Simulation summary

With rev-vdW-DF2, we obtain for SiH3SiH2 adsorbed on Co/Si-terminated CoSi(100) precovered with 3.4 CO per nm² (1.17 nm² cell) a minimum adsorbate–surface Si–Co distance of 2.29 Å, a shortest Si_ads–Si_surf distance of 2.78 Å, a minimum adsorbate–surface H–Co distance of 1.53 Å, a d_max(Si-H) within the adsorbate of 1.80 Å and a length of the Si–Si bond in the adsorbed state of 2.40 Å.